Task: estimate the HSE06 (partly with r2SCAN force constants) + T-matrix and Boltzmann transport result for N on O's site in bixbyite In2O3 (space group Ia-3) (charge -1, no free-carrier scattering, 1e20 defects/cm³) (remark: the same calculation in r2SCAN missed its lab check on dopants that give free carriers; the defect's scattering is probably a little low).
Answer: mean phonon-defect scattering rate from the force-constant change alone (0.5 THz) 0.0034 ns⁻¹, mean phonon-defect scattering rate from the force-constant change alone (1 THz) 0.053 ns⁻¹, mean phonon-defect scattering rate from the force-constant change alone (1.5 THz) 0.28 ns⁻¹, mean phonon-defect scattering rate from the force-constant change alone (2 THz) 0.99 ns⁻¹, mean phonon-defect scattering rate from the force-constant change alone (3 THz) 6.5 ns⁻¹ and mean phonon-defect scattering rate from the force-constant change alone (4 THz) 13 ns⁻¹